beta-Ca2SiO4 | r²SCAN | root-mean-square displacement of calcium atoms along a at 298 K 0.087 Å | u_rms(Ca) along b at 298 K 0.075 Å | rms vibrational amplitude of calcium in the c direction at 298 K 0.087 Å | root-mean-square displacement of silicon atoms along a at 298 K 0.066 Å | u_rms(Si) along b at 298 K 0.062 Å | rms vibrational amplitude of silicon in the c direction at 298 K 0.069 Å
orthorhombic Lu(SeO3)Cl in Pnma | r²SCAN | root-mean-square displacement of chlorine atoms along a at 298 K 0.123 Å | u_rms(Cl) along b at 298 K 0.171 Å | rms vibrational amplitude of chlorine in the c direction at 298 K 0.114 Å | root-mean-square displacement of oxygen atoms along a at 298 K 0.131 Å | u_rms(O) along b at 298 K 0.107 Å | rms vibrational amplitude of oxygen in the c direction at 298 K 0.120 Å
orthorhombic Dy2SnS5 in Pbam | r²SCAN | root-mean-square displacement of dysprosium atoms along a at 298 K 0.095 Å | u_rms(Dy) along b at 298 K 0.077 Å | rms vibrational amplitude of dysprosium in the c direction at 298 K 0.073 Å | root-mean-square displacement of tin atoms along a at 298 K 0.089 Å | u_rms(Sn) along b at 298 K 0.076 Å | rms vibrational amplitude of tin in the c direction at 298 K 0.071 Å
monoclinic K3MoO3(PO4) in C2/m | r²SCAN | root-mean-square displacement of phosphorus atoms along a at 298 K 0.086 Å | u_rms(P) along b at 298 K 0.103 Å | rms vibrational amplitude of phosphorus in the c direction at 298 K 0.094 Å | root-mean-square displacement of oxygen atoms along a at 298 K 0.123 Å | u_rms(O) along b at 298 K 0.137 Å | rms vibrational amplitude of oxygen in the c direction at 298 K 0.120 Å